First-principles data

HSE06 ΔSCF on r2SCAN+rVV10 geometries gives a C atom (in C2F3O2; bonded to 2 O and C) of the adsorbed product of the step OH* + CF3COOH → O2CCF3* + H2O on (-111)-oriented monoclinic HfO2 after surface hydroxylation (2.3 × 10¹⁴ terminal and 2.3 × 10¹⁴ bridging OH groups/cm²) (surface coverage 0.76 nm⁻²) (remark: not checked against measurements; the product may have lower forms; less sure, as electrons probably drifted into a level that the hole pulls down) a ΔBE(C 1s) vs. C bonded to 2 O and C in CF3COOH(g) of -2.03 eV. r2SCAN ΔSCF on r2SCAN+rVV10 geometries gives a C atom (in C7H11HfN; bonded to 3 H and N; one of 2 alike) of the adsorbed product of the step O-H* + O-Hf(C5H5)(NMe2)2* → (O)2Hf(C5H5)(NMe2)* + HNMe2 (earlier: HfCp(NMe2)3 binds at O-H and loses NMe2 as HNMe2) on OH-terminated amorphous SiO2 (4.1 OH nm⁻²) (surface coverage 0.69 nm⁻²) (remark: not checked against measurements; one small patch, and a learned potential made the glass; the surface is metastable, as it has a lower form; the product may have lower forms) a C 1s core-level shift relative to C bonded to 3 H and one N in gas-phase CpHf(NMe2)3 of 0.49 eV, an initial-state C 1s binding-energy shift vs. C bound to 3 H and N in gas-phase CpHf(NMe2)3 of 0.93 eV and a core-hole screening contribution to the C 1s BE shift (referenced to C with 3 H and one N as bonded neighbors in HfCp(NMe2)3 vapor) of -0.44 eV. PBEsol ΔSCF on r2SCAN+rVV10 geometries predicts that a C atom (in C4H9O; bonded to 2 H and 2 C; one of 2 alike) of reacted butanal (turned into C4H9O (with H from the slab, on Ru)) on ruthenium (0001) bearing a complete H adlayer in the fcc positions (surface coverage 0.99 nm⁻²) (remark: not checked against measurements; other products may be lower; the hole is probably overscreened in this small cell) has a core-level C 1s binding-energy shift (relative to C bonded to 2 H and 2 C in gaseous butanal, 1.52 and 1.52 Å from its heavy neighbours, after adding the adsorbate-free surface's work function) of -1.24 eV. RPBE ΔSCF on r2SCAN+rVV10 geometries predicts that a C atom (bonded to H, 2 C and Pt, and to Ir of the surface) of intact adsorbed Pt(MeCp)Me3 on Ir(111) (clean surface) (surface coverage 0.98 nm⁻²) (remark: not checked against measurements) has a core-level C 1s binding-energy shift (relative to C bonded to H, 2 C and Pt in gaseous Pt(MeCp)Me3, 1.41, 1.43 and 2.33 Å from its heavy neighbours, after adding the adsorbate-free surface's work function) of -0.51 eV. r2SCAN ΔSCF on r2SCAN+rVV10 geometries gives a C atom (bonded to H and 2 C; one of 5 alike) of intact adsorbed benzene on clean α-Al2O3(0001) surface (surface coverage 0.73 nm⁻²) (remark: not checked against measurements) a core-level C 1s binding-energy shift (relative to C bonded to H and 2 C in gaseous C6H6) of 0.08 eV, an initial-state part of the C 1s shift (relative to C bonded to H and 2 C in gaseous C6H6) of 1.05 eV and a final-state (screening) part of the C 1s shift (relative to C bonded to H and 2 C in gaseous C6H6) of -0.97 eV. PBEsol ΔSCF on r2SCAN+rVV10 geometries predicts that a C atom (in C2H5; bonded to 3 H and C) of reacted C2H4 (turned into C2H5 (with H from the slab, on Si)) on Si(100)-(2×1), with one H on each dimer atom (coverage 0.85 per nm²) (remark: not checked against measurements; other products may be lower) has a ΔBE(C 1s) vs. C bonded to 2 H and C in C2H4(g) of -1.62 eV.